Task: estimate the PET-OMat-S (machine-learned potential) result for Ti6CN5 (P-3m1).
Answer: enthalpy of formation -1.64 eV/atom